Simulation summary

Hf3Nb2O10 (space group I4/mmm)
functional: DFT (PBEsol)
formation energy: -3.14 eV per atom

rubidium mercury selenide (RbHgSe) (space group Cmcm)
functional: DFT (PBEsol)
remark: doubtful: it includes the strain energy of another functional's geometry
formation energy: -0.39 eV per atom

gadolinium yttrium nitride (GdY$_{2}$N$_{3}$) (space group P$\bar{3}$m1)
functional: DFT (PBEsol)
formation energy: -1.84 eV per atom

anatase-type ZrO$_{2}$
functional: DFT-LDA
formation energy: -3.81 eV per atom
experiment: ZrO2 (baddeleyite, P21/c): formation enthalpy = -1100.6 kJ/mol

W2Mo2Se7Te (space group Pm)
functional: PET-OMAD-S (machine-learned potential)
remark: doubtful: it includes the strain energy of another functional's geometry
formation energy: -0.57 eV per atom

B2 TiPt (space group Pm$\bar{3}$m)
functional: DFT (r2SCAN)
remark: doubtful: it includes the strain energy of another functional's geometry
formation energy: -0.84 eV per atom

hafnium zirconium nitride (HfZrN$_{2}$) (space group P$\bar{6}$m2)
functional: DFT (PBEsol)
formation energy: -1.53 eV per atom

indium gallium aluminum antimonide (In$_{2}$GaAlSb$_{4}$) (space group Pm)
functional: revTPSS
remark: doubtful: it includes the strain energy of another functional's geometry
formation energy: -0.05 eV per atom

hafnium zirconium oxide (HfZrO$_{4}$) (space group Pc)
functional: DFT (PBEsol)
remark: doubtful: it includes the strain energy of another functional's geometry
formation energy: -3.60 eV per atom

scandium aluminum nitride (Sc$_{2}$AlN$_{3}$) (space group Imm2)
functional: PET-OMat-S (machine-learned potential)
formation energy: -1.52 eV per atom

PtInSn (space group Pmmn)
functional: WC
remark: doubtful: it includes the strain energy of another functional's geometry
formation energy: -0.43 eV per atom

mercury zinc sulfide (HgZnS$_{2}$) (space group P3m1)
functional: SevenNet-0 (machine-learned potential)
formation energy: -0.43 eV per atom

indium gallium sulfide (InGaS$_{2}$) (space group R3m)
functional: PBE+D3(BJ)
formation energy: -0.64 eV per atom

potassium scandium tantalum oxide (KSc$_{2}$TaO$_{6}$) (space group P4mm)
functional: DFT (r2SCAN)
formation energy: -3.13 eV per atom

magnesium cadmium zinc oxide (MgCd$_{3}$Zn$_{2}$O$_{6}$) (space group P3m1)
functional: revTPSS
remark: doubtful: it includes the strain energy of another functional's geometry
formation energy: -1.32 eV per atom

lanthanum bismuth aluminum oxide (LaBiAl$_{2}$O$_{6}$) (space group I$\bar{4}$2m)
functional: WC
remark: doubtful: it includes the strain energy of another functional's geometry
formation energy: -2.95 eV per atom